We ran r2SCAN ΔSCF on r2SCAN+rVV10 geometries on a surface Zn atom (bonded to O and 2 F, and to O of the adsorbate; 0.3 Å below the adsorbate-free surface's top heavy atom) beside intact adsorbed hexafluoroacetylacetone (enol) on wurtzite ZnO(101̄0) face after fluorination to 11.9 F atoms per nm² (surface coverage 0.75 nm⁻²) (remark: its lab check passed, but had no case like this; the surface is metastable, as it has a lower form; at best metastable, as a reacted form is lower; a bond of the surface opens) and found that its Zn 2p3/2 chemical shift referenced to the substrate's own Zn 2p3/2 line is 0.68 eV, its initial-state contribution to the Zn 2p3/2 core-level shift relative to the substrate peak is -0.11 eV and its Zn 2p3/2 XPS shift due to final-state effects, measured from the substrate's own peak is 0.79 eV.